Formula; Symmetry; Case; Functional; Remark; Result
tetragonal Fe4Ga3Ge; P4/mmm, No. 123; -; TM; -; "density of states within about 0.2 eV of the Fermi level 0.911 states/eV per atom; spin polarisation near the Fermi level -57.00 %; largest spin moment on one atom 0.762 μB"
C4H5NO4S; P-1; -1% biaxial strain in the (100) plane; r2SCAN+D3(BJ); doubtful; mean electron mass 2.98 m_e
rhombohedral As2S2Se; R3m, No. 160; -; PBEsol+D3; -; mean electron mass 0.18 m_e
trigonal Cl6KMnNa; P312, No. 149; -; HISS; -; calculated band gap 2.9 eV
SrSc2TiO6; P4/mmm; -; HSEsol; -; calculated band gap 0.9 eV
rhombohedral La2MgSe6Si; R-3, No. 148; -; PBEsol; -; "elastic constant C11 95.68 GPa; elastic constant C13 32.46 GPa; elastic constant C33 70.06 GPa; elastic constant C44 4.29 GPa; hole mass (harmonic mean over directions) 0.445 m_e"
B2 CoGa; Pm-3m, No. 221; biaxial ε_∥ = +0.75%, (111) plane; HSE06; -; "density of states within about 0.2 eV of the Fermi level 0.273 states/eV per atom; mean Fermi velocity 3.671 10⁵ m/s; energy relative to the unstrained cell 1.464 meV/atom; mean in-plane stress, positive in tension 2.724 GPa"
monoclinic As5Hf2PY4; Cm, No. 8; -; BEEF-vdW; -; density of states within about 0.4 eV of the Fermi level 0.290 states/eV per atom